* trigonal KLiGeF6 in P312: DFT (PBEsol) static k value 5
* tetragonal BaMgAsBr in P4/nmm: DFT (r2SCAN) static k value 17
* rhombohedral KScSe2 in R-3m: DFT (PBEsol) static k value 15
* monoclinic CaLaAgSe3 in P21/m: DFT (PBEsol) (remark: doubtful) static k value 16